First-principles data

[DLPNO-CCSD(T)/CBS//B3LYP-D4 plus ωB97M-V/SMD solvation] aqueous reaction CH3C(O)OOH + H10Si5 (SMILES [SiH2]1[SiH2][SiH2][SiH2][SiH2]1) → CH3COOH + H10OSi5 (SMILES O1[SiH2][SiH2][SiH2][SiH2][SiH2]1), undissociated solutes at 1 mol L⁻¹ in pure water, no explicit solvent molecules (remark: checked against only a few measurements): Gibbs energy of reaction at 25 °C = -495.0 kJ/mol
[r²SCAN-D4/SMD//B3LYP-D4] reaction in water with H2O and Si(OH)3(Ge(GeH3)3) as reactants and Si(OH)4 and GeH(GeH3)3 as products, undissociated solutes at 1 mol L⁻¹ in pure water, no explicit solvent molecules (remark: checked against only a few measurements): Gibbs energy of reaction at 25 °C = -98.6 kJ/mol
[PBE0-D3(BJ)/SMD//B3LYP-D4] aqueous reaction HF + H16GeSi9 (SMILES [SiH2]1[SiH]2[SiH2][SiH]3[SiH2][SiH]1[SiH2][SiH]([SiH2]2)[GeH2]3) → H17FGeSi9 (SMILES F[SiH]1[SiH2][SiH]2[SiH2][SiH]([GeH3])[SiH2][SiH]([SiH2]1)[SiH2]2), undissociated solutes at 1 mol L⁻¹ in pure water, no explicit solvent molecules (remark: checked against only a few measurements; the continuum hydrates HF too weakly): Gibbs energy of reaction at 25 °C = -25.2 kJ/mol
[ωB97M-V/SMD//B3LYP-D4] CH3C(O)OOH + SiH3(CH3) → CH3COOH + SiH2(OH)(CH3) (in water), undissociated solutes at 1 mol L⁻¹ in pure water, no explicit solvent molecules (remark: checked against only a few measurements): Gibbs energy of reaction at 25 °C = -426.7 kJ/mol, electronic energy of reaction = -434.5 kJ/mol